Computed values

| Crystal | Space group | Case | Theory | Remark | Surface energy σ [J m⁻²] |
|---|---|---|---|---|---|
| MgZn2S3 | Fdd2 | (010) surface | r2SCAN+rVV10 | - | 0.71 |
| Ga₁₅Mo₈AsO₄₈ | #42 | (010) slab | r²SCAN | - | 0.74 |
| BaPd5Sn3 | Cmcm | (001) surface | r²SCAN | - | 0.97 |
| Pt₇Sn(SO₄)₈ | #2 | (101̄) slab | r²SCAN | perhaps lowered by a distortion | 0.59 |